compound, space group, case, theory, remark, result
amorphous In-Ga-Zn-O (In:Ga:Zn = 5:1:6), -, "O atom (bonded to 3 In and 1 Zn at 2.06 to 2.36 Å), quenched structure 6, no defects", LAK on r²SCAN geometries, such values missed their lab check; a learned potential made the glass, ¹⁷O QCC (C_Q) 3.47 MHz
reaction Ru(CH3)Cp(CO)2* → Ru(cyclo[CCHCHCHCH])(CH3)(CO)2* + H* on Ru(0001) precovered with 7.5 NH per nm², -, lateral cell area: 1.59 nm², harmonic transition-state theory on r²SCAN+rVV10//rev-vdW-DF2, "the same calculation in rev-vdW-DF2 missed its lab check on clean surfaces' barriers; the layer has a lower arrangement that the search missed; may be too fast, as any rise to the separated fragments isn't counted", "log10(kf/s⁻¹) at 200 °C 10.1; log10(kf/s⁻¹) at 300 °C 10.5; log10(kf/s⁻¹) at 400 °C 10.7; log10 γ (reaction probability per gas-phase collision with the surface, no blocking by the layer, 300 °C) 0.0"
cubic diamond (C), -, "N_{C}-Sn_{C}, charge 0, spin 1/2, about Cs symmetry, nucleus: Sn with 1 N at 1.85 Å and 3 C at 1.88 to 1.92 Å, part of the defect, 2.61 Å from the atom with the most spin", r²SCAN on HSE06 geometries, the isotropic part lacks core polarization, isotropic ¹¹⁹Sn hyperfine coupling constant A_iso 88.3 MHz; A_dip(¹¹⁹Sn) (A∥ = A_iso + 2A_dip) 7.64 MHz
tetragonal rutile SnO2, -, "Hg_{Sn} defect, charge +1, spin 1/2, about C2h symmetry, nucleus: Hg with 6 O at 2.04 to 2.21 Å, part of the defect, 2.21 Å from the atom with the most spin", HSE06, the isotropic part lacks core polarization, Fermi contact hyperfine coupling of ¹⁹⁹Hg -1135 MHz; anisotropic ¹⁹⁹Hg hyperfine constant b (A∥ = a + 2b) 93.3 MHz
amorphous indium-zinc oxide (5:1 In:Zn), -, "O atom (bonded to 2 In and 2 Zn; 2.97 Å from the defect) at an O vacancy holding one H (charge -1; as H on metal; the missing O was bonded to 3 In; nearest metals In at 1.7 Å, In at 2.0 Å, In at 2.3 Å, In at 2.9 Å and Zn at 3.4 Å)", r2SCAN, "not checked against measurements; a learned potential made the glass; the structure isn't a minimum in HSE06; it may ionize in a larger cell; metals trap two of the electrons, and in HSE06 such forms are almost never as stable as charge +1; without the cell's charged background, about 0.2 eV higher per unit of positive charge; with the core hole its sign may differ", "O 1s binding energy shift without final-state effects, relative to the O average in the defect-free film 0.24 eV; change in the atom's initial-state O 1s binding energy on introducing the defect 0.14 eV"
bare GaN(10-10), -, "surface N atom (bonded to 3 Ga, and to O of the adsorbate; 0.1 Å below the adsorbate-free surface's top heavy atom) beside reacted RuO4 (split into O3Ru (on Ga and N) and O (on Ga)), coverage 1.01 per nm²", r²SCAN on r²SCAN+rVV10 geometries, "other products may be lower; less sure, as electrons probably drifted into a level that the hole pulls down", Bader charge of N with the core hole (hole charge included) -0.82 e
stepped Mo(321) slab with one Pd-for-Mo substitution in its topmost atomic plane, -, -, rev-vdW-DF2, -, Pd height above the topmost atoms of the clean surface 0.08 Å; Δr(Pd) relative to the lattice site 0.10 Å; nearest-neighbor Pd–Mo distance 2.64 Å; Bader effective charge of Pd -0.73 e; maximum host-atom displacement 0.10 Å
gas-phase ligand-exchange TS for SiH2ClCH3 + SiH4 → SiH3Cl + SiH3CH3, -, on the singlet surface, ωB97X-D3(BJ), -, r(Si–C) for the bond being broken 2.09 Å; Mayer bond order (MBO) of the Si–C bond being broken 0.60; r(Si–H) for the bond being broken 1.78 Å; Mayer bond order (MBO) of the Si–H bond being broken 0.35; forming Si–H bond length 1.62 Å; Mayer bond order of the incipient Si···H bond 0.54
amorphous indium-zinc oxide (1:3 In:Zn), -, "Zn atom (bonded to 3 O and 1 H; to 5 O without the defect; 1.74 Å from the defect) at an O vacancy with one H 3.5 Å away (charge -1; as H on metal; the missing O was bonded to 1 In and 3 Zn; the metals nearest to the vacant site are Zn at 1.5 Å, Zn at 2.0 Å, Zn at 2.1 Å, In at 2.1 Å and In at 3.5 Å)", LAK on r²SCAN geometries, "such values missed their lab check; a learned potential made the glass; it may ionize in a larger cell; metals trap two of the electrons, and in HSE06 such forms are almost never as stable as charge +1", nuclear quadrupole coupling constant C_Q of ⁶⁷Zn -15.7 MHz
clean Ir(111) surface, -, "surface Ir atom (bonded to 9 Ir, and to Hf of the adsorbate; level with the adsorbate-free surface's top heavy atom; one of 2 alike) beside intact adsorbed Hf(NEtMe)4, θ = 0.63 nm⁻²", r²SCAN+rVV10, -, lower end of the Ir–Ir bond-length range 2.68 Å; d_max(Ir–Ir) 2.77 Å; distance from surface Ir to the bonded Hf atom of the adsorbate 2.92 Å
RhSi, #62, "interstitial lithium (Li_{i}) diffusion, lattice parameters b < a < c", r2SCAN, -, "Q_Bader(Li), lowest-energy state 0.79 e; magnetic moment of Li in the lowest-energy state 0 Bohr magnetons; ground-state relaxation volume 7.9 Å³; shortest Li–Si interatomic distance in the most stable configuration 2.14 Å; shortest Li–Rh interatomic distance in the most stable configuration 2.33 Å"
gas-phase ligand exchange Ru(EtCp)(dmpd) + AlCl3 → Ru(dmpd)Cl + Al(EtCp)Cl2, -, "dmpd: 2,4-dimethylpentadienyl", r²SCAN-D4//ωB97X-D3(BJ), not checked against measurements; a lower saddle may exist, enthalpy change at 298 K from the separated reactants to the singlet activated complex of step 1 of 2 15.0 kJ mol⁻¹